Computed values

- rutile GeO2, Au dopant on a Ge site (AuGe), charge 0, spin 1/2, about C2h symmetry, nucleus: O with 3 Ge at 1.88 to 1.90 Å, 4.34 Å from the atom with the most spin, mean of 2 alike: DFT-HSE06 ¹⁷O HFC principal value Aii (lowest in magnitude) -4.57 MHz, ¹⁷O HFC principal value Aii (second largest in magnitude) -4.59 MHz, principal component of A(¹⁷O) with the largest absolute value -7.30 MHz, core spin-polarisation contribution to A_iso(¹⁷O) 0.55 MHz
- alpha-Al2O3 [R-3c], Ir on Al's site, charge +1, spin 1/2, about C3 symmetry, nucleus: O with 4 Al at 1.85 to 1.97 Å, 4.38 Å from the atom with the most spin, mean of 3 alike: DFT-HSE06 ¹⁷O HFC principal value Aii (lowest in magnitude) -0.88 MHz, ¹⁷O HFC principal value Aii (second largest in magnitude) -0.90 MHz, principal component of A(¹⁷O) with the largest absolute value -2.53 MHz, core spin-polarisation contribution to A_iso(¹⁷O) 0.32 MHz
- hexagonal La2O3 [P-3m1], F dopant on an O site next to a vacant La site (FO–VLa), charge -3, spin 1/2, on the O site with 4 La at a mean 2.39 Å, about Cs symmetry, nucleus: O with 4 La at 2.33 to 2.43 Å, 2.43 Å from the atom with the most spin, mean of 2 alike: DFT-HSE06 ¹⁷O HFC principal value Aii (lowest in magnitude) 1.52 MHz, ¹⁷O HFC principal value Aii (second largest in magnitude) 1.66 MHz, principal component of A(¹⁷O) with the largest absolute value -9.75 MHz, core spin-polarisation contribution to A_iso(¹⁷O) 2.66 MHz
- monoclinic Ga2O3, Ca dopant on a Ga site next to a Hf dopant on a Ga site (CaGa–HfGa), charge +1, spin 1/2, on the Ga site with 6 O at a mean 2.00 Å and the Ga site with 6 O at a mean 2.00 Å, about C1 symmetry, nucleus: O with 3 Ga at 1.86 to 1.95 Å, 2.75 Å from the atom with the most spin: DFT-HSE06 ¹⁷O HFC principal value Aii (lowest in magnitude) -0.77 MHz, ¹⁷O HFC principal value Aii (second largest in magnitude) -1.10 MHz, principal component of A(¹⁷O) with the largest absolute value -24.6 MHz, core spin-polarisation contribution to A_iso(¹⁷O) 6.32 MHz
- cubic O3Y2 [Ia-3], Zr dopant on an Y site next to interstitial H (Zr_Y–H_i), charge -1, spin 1/2, on the Y site with 6 O at a mean 2.28 Å, about C1 symmetry, nucleus: O with 4 Y at 2.24 to 2.31 Å, 4.08 Å from the atom with the most spin: DFT-HSE06 ¹⁷O HFC principal value Aii (lowest in magnitude) -7.16 MHz, ¹⁷O HFC principal value Aii (second largest in magnitude) -7.25 MHz, principal component of A(¹⁷O) with the largest absolute value -13.7 MHz, core spin-polarisation contribution to A_iso(¹⁷O) 1.41 MHz
- baddeleyite (O2Zr), Ga dopant on a Zr site next to interstitial F (Ga_Zr–F_i), charge -1, spin 1/2, about C1 symmetry, nucleus: O with 3 Zr at 2.05 to 2.11 Å, 4.59 Å from the atom with the most spin: DFT-HSE06 (remark: this charge is never the stable one) ¹⁷O HFC principal value Aii (lowest in magnitude) -1.25 MHz, ¹⁷O HFC principal value Aii (second largest in magnitude) -1.44 MHz, principal component of A(¹⁷O) with the largest absolute value -10.0 MHz, core spin-polarisation contribution to A_iso(¹⁷O) 2.33 MHz
- monoclinic HfO2 [P21/c], C on O's site next to La on Hf's site, charge +2, spin 1/2, on the O site with 3 Hf at a mean 2.08 Å, about C1 symmetry, nucleus: O with 4 Hf at 2.10 to 2.23 Å, 2.65 Å from the atom with the most spin: DFT-HSE06 ¹⁷O HFC principal value Aii (lowest in magnitude) -7.90 MHz, ¹⁷O HFC principal value Aii (second largest in magnitude) -7.93 MHz, principal component of A(¹⁷O) with the largest absolute value -16.7 MHz, core spin-polarisation contribution to A_iso(¹⁷O) 1.97 MHz
- B1 MgO, N dopant on an O site next to a vacant O site (NO–VO), charge 0, spin 1/2, about C2v symmetry, nucleus: O with 6 Mg at 2.06 to 2.14 Å, 3.68 Å from the atom with the most spin, mean of 4 alike: DFT-HSE06 ¹⁷O HFC principal value Aii (lowest in magnitude) -6.01 MHz, ¹⁷O HFC principal value Aii (second largest in magnitude) -6.02 MHz, principal component of A(¹⁷O) with the largest absolute value -12.0 MHz, core spin-polarisation contribution to A_iso(¹⁷O) 1.37 MHz